First-principles data

- O6 Sb1 Ti1 Y1 (space group No. 33), temperature: 300, mass of: Y, mass: 175.0: Boltzmann equation in r2SCAN, with Y's mass set to 175 κ_l,avg (300 K, BTE, r2SCAN, mass of one element modified) 8.28 W/(m K), r2SCAN Boltzmann-transport lattice thermal conductivity κ_l along the best-conducting direction at 300 K after mass substitution on one element 10.19 W/(m K), lattice thermal conductivity along the least conductive direction at 300 K (BTE, r2SCAN, one element's atomic mass modified) 6.74 W/(m K), ratio of maximum to minimum directional lattice thermal conductivity at 300 K from the Boltzmann transport equation with r2SCAN and an altered atomic mass for one element 1.51, direction-averaged κ_L at 300 K without isotope scattering (r2SCAN phonon BTE, modified atomic mass for one element) 8.34 W/(m K), average phonon linewidth-to-frequency ratio at 300 K from the r2SCAN Boltzmann transport equation with the mass of one element modified 1.26 %
- Au1 Ga1 Te4 Zn2 (space group No. 121), temperature: 300, mass of: Au, mass: 107.9: Boltzmann equation in r2SCAN, with Au's mass set to 107.9 κ_l,avg (300 K, BTE, r2SCAN, mass of one element modified) 1.97 W/(m K), r2SCAN Boltzmann-transport lattice thermal conductivity κ_l along the best-conducting direction at 300 K after mass substitution on one element 2.07 W/(m K), lattice thermal conductivity along the least conductive direction at 300 K (BTE, r2SCAN, one element's atomic mass modified) 1.76 W/(m K), ratio of maximum to minimum directional lattice thermal conductivity at 300 K from the Boltzmann transport equation with r2SCAN and an altered atomic mass for one element 1.18, direction-averaged κ_L at 300 K without isotope scattering (r2SCAN phonon BTE, modified atomic mass for one element) 1.99 W/(m K), average phonon linewidth-to-frequency ratio at 300 K from the r2SCAN Boltzmann transport equation with the mass of one element modified 2.83 %
- vaterite LuBO3 (space group C2/c), temperature: 300, mass of: Lu, mass: 45.0: Boltzmann equation in r2SCAN, with Lu's mass set to 45 κ_l,avg (300 K, BTE, r2SCAN, mass of one element modified) 6.57 W/(m K), r2SCAN Boltzmann-transport lattice thermal conductivity κ_l along the best-conducting direction at 300 K after mass substitution on one element 8.15 W/(m K), lattice thermal conductivity along the least conductive direction at 300 K (BTE, r2SCAN, one element's atomic mass modified) 5.65 W/(m K), ratio of maximum to minimum directional lattice thermal conductivity at 300 K from the Boltzmann transport equation with r2SCAN and an altered atomic mass for one element 1.44, direction-averaged κ_L at 300 K without isotope scattering (r2SCAN phonon BTE, modified atomic mass for one element) 6.59 W/(m K), average phonon linewidth-to-frequency ratio at 300 K from the r2SCAN Boltzmann transport equation with the mass of one element modified 2.21 %
- Bi2 Cl1 I1 O2 (space group No. 51), temperature: 300, mass of: Cl, mass: 126.9: Boltzmann equation in r2SCAN+rVV10, with Cl's mass set to 126.9 κ_l,avg (300 K, BTE, r2SCAN, mass of one element modified) 2.73 W/(m K), r2SCAN Boltzmann-transport lattice thermal conductivity κ_l along the best-conducting direction at 300 K after mass substitution on one element 3.97 W/(m K), lattice thermal conductivity along the least conductive direction at 300 K (BTE, r2SCAN, one element's atomic mass modified) 0.38 W/(m K), ratio of maximum to minimum directional lattice thermal conductivity at 300 K from the Boltzmann transport equation with r2SCAN and an altered atomic mass for one element 10.32, direction-averaged κ_L at 300 K without isotope scattering (r2SCAN phonon BTE, modified atomic mass for one element) 2.74 W/(m K), average phonon linewidth-to-frequency ratio at 300 K from the r2SCAN Boltzmann transport equation with the mass of one element modified 3.90 %
- Fe3 Ir1 La1 Sb12 (space group No. 148), temperature: 300, mass of: La, mass: 232.0: Boltzmann equation in r2SCAN, with La's mass set to 232 κ_l,avg (300 K, BTE, r2SCAN, mass of one element modified) 2.77 W/(m K), r2SCAN Boltzmann-transport lattice thermal conductivity κ_l along the best-conducting direction at 300 K after mass substitution on one element 2.81 W/(m K), lattice thermal conductivity along the least conductive direction at 300 K (BTE, r2SCAN, one element's atomic mass modified) 2.74 W/(m K), ratio of maximum to minimum directional lattice thermal conductivity at 300 K from the Boltzmann transport equation with r2SCAN and an altered atomic mass for one element 1.03, direction-averaged κ_L at 300 K without isotope scattering (r2SCAN phonon BTE, modified atomic mass for one element) 2.78 W/(m K), average phonon linewidth-to-frequency ratio at 300 K from the r2SCAN Boltzmann transport equation with the mass of one element modified 0.86 %
- Co2 Mg1 O4 (space group No. 227), temperature: 300, mass of: Co, mass: 27.0: Boltzmann equation in r2SCAN, with Co's mass set to 27 κ_l,avg (300 K, BTE, r2SCAN, mass of one element modified) 60.72 W/(m K), r2SCAN Boltzmann-transport lattice thermal conductivity κ_l along the best-conducting direction at 300 K after mass substitution on one element 60.72 W/(m K), lattice thermal conductivity along the least conductive direction at 300 K (BTE, r2SCAN, one element's atomic mass modified) 60.72 W/(m K), ratio of maximum to minimum directional lattice thermal conductivity at 300 K from the Boltzmann transport equation with r2SCAN and an altered atomic mass for one element 1.00, direction-averaged κ_L at 300 K without isotope scattering (r2SCAN phonon BTE, modified atomic mass for one element) 61.84 W/(m K), average phonon linewidth-to-frequency ratio at 300 K from the r2SCAN Boltzmann transport equation with the mass of one element modified 0.40 %
- Ba2 Cs1 O8 Tl1 V2 (space group No. 4), temperature: 300, mass of: Tl, mass: 132.9: Boltzmann equation in r2SCAN, with Tl's mass set to 132.9 κ_l,avg (300 K, BTE, r2SCAN, mass of one element modified) 0.56 W/(m K), r2SCAN Boltzmann-transport lattice thermal conductivity κ_l along the best-conducting direction at 300 K after mass substitution on one element 0.62 W/(m K), lattice thermal conductivity along the least conductive direction at 300 K (BTE, r2SCAN, one element's atomic mass modified) 0.52 W/(m K), ratio of maximum to minimum directional lattice thermal conductivity at 300 K from the Boltzmann transport equation with r2SCAN and an altered atomic mass for one element 1.18, direction-averaged κ_L at 300 K without isotope scattering (r2SCAN phonon BTE, modified atomic mass for one element) 0.56 W/(m K), average phonon linewidth-to-frequency ratio at 300 K from the r2SCAN Boltzmann transport equation with the mass of one element modified 7.30 %
- CuBe2AlS4 (space group I-4), temperature: 300, grain: 20, mass of: Cu, mass: 6.9: Boltzmann equation in r2SCAN, with Cu's mass set to 6.9 κ_l,avg (300 K, BTE, r2SCAN, mass of one element modified) 54.54 W/(m K), r2SCAN Boltzmann-transport lattice thermal conductivity κ_l along the best-conducting direction at 300 K after mass substitution on one element 55.68 W/(m K), lattice thermal conductivity along the least conductive direction at 300 K (BTE, r2SCAN, one element's atomic mass modified) 52.25 W/(m K), ratio of maximum to minimum directional lattice thermal conductivity at 300 K from the Boltzmann transport equation with r2SCAN and an altered atomic mass for one element 1.07, direction-averaged κ_L at 300 K without isotope scattering (r2SCAN phonon BTE, modified atomic mass for one element) 55.83 W/(m K), average phonon linewidth-to-frequency ratio at 300 K from the r2SCAN Boltzmann transport equation with the mass of one element modified 0.75 %
- LiTaO2 (space group P63/mmc), temperature: 300, mass of: Li, mass: 1.0: Boltzmann equation in r2SCAN, with Li's mass set to 1 κ_l,avg (300 K, BTE, r2SCAN, mass of one element modified) 72.52 W/(m K), r2SCAN Boltzmann-transport lattice thermal conductivity κ_l along the best-conducting direction at 300 K after mass substitution on one element 102.27 W/(m K), lattice thermal conductivity along the least conductive direction at 300 K (BTE, r2SCAN, one element's atomic mass modified) 13.03 W/(m K), ratio of maximum to minimum directional lattice thermal conductivity at 300 K from the Boltzmann transport equation with r2SCAN and an altered atomic mass for one element 7.85, direction-averaged κ_L at 300 K without isotope scattering (r2SCAN phonon BTE, modified atomic mass for one element) 72.65 W/(m K), average phonon linewidth-to-frequency ratio at 300 K from the r2SCAN Boltzmann transport equation with the mass of one element modified 0.90 %
- Si2 Te1 Zn1 (space group No. 160), temperature: 300, mass of: Si, mass: 9.0: Boltzmann equation in r2SCAN+rVV10, with Si's mass set to 9 κ_l,avg (300 K, BTE, r2SCAN, mass of one element modified) 32.20 W/(m K), r2SCAN Boltzmann-transport lattice thermal conductivity κ_l along the best-conducting direction at 300 K after mass substitution on one element 38.98 W/(m K), lattice thermal conductivity along the least conductive direction at 300 K (BTE, r2SCAN, one element's atomic mass modified) 18.66 W/(m K), ratio of maximum to minimum directional lattice thermal conductivity at 300 K from the Boltzmann transport equation with r2SCAN and an altered atomic mass for one element 2.09, direction-averaged κ_L at 300 K without isotope scattering (r2SCAN phonon BTE, modified atomic mass for one element) 35.34 W/(m K), average phonon linewidth-to-frequency ratio at 300 K from the r2SCAN Boltzmann transport equation with the mass of one element modified 0.54 %
- Cd1 Cl6 Mg2 (space group No. 162), temperature: 300, mass of: Cd, mass: 24.3: Boltzmann equation in r2SCAN+rVV10, with Cd's mass set to 24.3 κ_l,avg (300 K, BTE, r2SCAN, mass of one element modified) 4.66 W/(m K), r2SCAN Boltzmann-transport lattice thermal conductivity κ_l along the best-conducting direction at 300 K after mass substitution on one element 6.38 W/(m K), lattice thermal conductivity along the least conductive direction at 300 K (BTE, r2SCAN, one element's atomic mass modified) 1.21 W/(m K), ratio of maximum to minimum directional lattice thermal conductivity at 300 K from the Boltzmann transport equation with r2SCAN and an altered atomic mass for one element 5.28, direction-averaged κ_L at 300 K without isotope scattering (r2SCAN phonon BTE, modified atomic mass for one element) 4.72 W/(m K), average phonon linewidth-to-frequency ratio at 300 K from the r2SCAN Boltzmann transport equation with the mass of one element modified 2.81 %
- Mo1 S2 Se2 W1 (space group No. 26), temperature: 300, mass of: W, mass: 96.0: Boltzmann equation in r2SCAN+rVV10, with W's mass set to 96 κ_l,avg (300 K, BTE, r2SCAN, mass of one element modified) 50.93 W/(m K), r2SCAN Boltzmann-transport lattice thermal conductivity κ_l along the best-conducting direction at 300 K after mass substitution on one element 76.73 W/(m K), lattice thermal conductivity along the least conductive direction at 300 K (BTE, r2SCAN, one element's atomic mass modified) 3.63 W/(m K), ratio of maximum to minimum directional lattice thermal conductivity at 300 K from the Boltzmann transport equation with r2SCAN and an altered atomic mass for one element 21.12, direction-averaged κ_L at 300 K without isotope scattering (r2SCAN phonon BTE, modified atomic mass for one element) 56.52 W/(m K), average phonon linewidth-to-frequency ratio at 300 K from the r2SCAN Boltzmann transport equation with the mass of one element modified 0.20 %
- Cu1 Li1 Te1 (space group No. 216), temperature: 300, mass of: Li, mass: 9.6: Boltzmann equation in r2SCAN, with Li's mass set to 9.6 κ_l,avg (300 K, BTE, r2SCAN, mass of one element modified) 4.43 W/(m K), r2SCAN Boltzmann-transport lattice thermal conductivity κ_l along the best-conducting direction at 300 K after mass substitution on one element 4.43 W/(m K), lattice thermal conductivity along the least conductive direction at 300 K (BTE, r2SCAN, one element's atomic mass modified) 4.43 W/(m K), ratio of maximum to minimum directional lattice thermal conductivity at 300 K from the Boltzmann transport equation with r2SCAN and an altered atomic mass for one element 1.00, direction-averaged κ_L at 300 K without isotope scattering (r2SCAN phonon BTE, modified atomic mass for one element) 4.50 W/(m K), average phonon linewidth-to-frequency ratio at 300 K from the r2SCAN Boltzmann transport equation with the mass of one element modified 2.37 %
- orthorhombic VPO4 (space group No. 63), temperature: 300, mass of: V, mass: 109.0: Boltzmann equation in r2SCAN, with V's mass set to 109 (remark: without scattering by spins) κ_l,avg (300 K, BTE, r2SCAN, mass of one element modified) 18.12 W/(m K), r2SCAN Boltzmann-transport lattice thermal conductivity κ_l along the best-conducting direction at 300 K after mass substitution on one element 22.08 W/(m K), lattice thermal conductivity along the least conductive direction at 300 K (BTE, r2SCAN, one element's atomic mass modified) 14.89 W/(m K), ratio of maximum to minimum directional lattice thermal conductivity at 300 K from the Boltzmann transport equation with r2SCAN and an altered atomic mass for one element 1.48, direction-averaged κ_L at 300 K without isotope scattering (r2SCAN phonon BTE, modified atomic mass for one element) 18.13 W/(m K), lattice thermal conductivity along the a axis at 300 K from the Boltzmann transport equation in r2SCAN with the atomic mass of one element changed 22.08 W/(m K)
- tetragonal PtS, temperature: 300, mass of: S, mass: 79.0: Boltzmann equation in r2SCAN, with S's mass set to 79 κ_l,avg (300 K, BTE, r2SCAN, mass of one element modified) 52.78 W/(m K), r2SCAN Boltzmann-transport lattice thermal conductivity κ_l along the best-conducting direction at 300 K after mass substitution on one element 53.67 W/(m K), lattice thermal conductivity along the least conductive direction at 300 K (BTE, r2SCAN, one element's atomic mass modified) 51.01 W/(m K), ratio of maximum to minimum directional lattice thermal conductivity at 300 K from the Boltzmann transport equation with r2SCAN and an altered atomic mass for one element 1.05, direction-averaged κ_L at 300 K without isotope scattering (r2SCAN phonon BTE, modified atomic mass for one element) 53.83 W/(m K), average phonon linewidth-to-frequency ratio at 300 K from the r2SCAN Boltzmann transport equation with the mass of one element modified 0.28 %
- Te1 Zn1, temperature: 300, mass of: Zn, mass: 9.0: Boltzmann equation in r2SCAN, with Zn's mass set to 9 κ_l,avg (300 K, BTE, r2SCAN, mass of one element modified) 35.73 W/(m K), r2SCAN Boltzmann-transport lattice thermal conductivity κ_l along the best-conducting direction at 300 K after mass substitution on one element 35.73 W/(m K), lattice thermal conductivity along the least conductive direction at 300 K (BTE, r2SCAN, one element's atomic mass modified) 35.73 W/(m K), ratio of maximum to minimum directional lattice thermal conductivity at 300 K from the Boltzmann transport equation with r2SCAN and an altered atomic mass for one element 1.00, direction-averaged κ_L at 300 K without isotope scattering (r2SCAN phonon BTE, modified atomic mass for one element) 38.31 W/(m K), average phonon linewidth-to-frequency ratio at 300 K from the r2SCAN Boltzmann transport equation with the mass of one element modified 1.30 %